Crystal, Space group, Method, Bulk modulus B [GPa]
monoclinic Rb4AsBr3, "P21, monoclinic", r2SCAN+rVV10, 14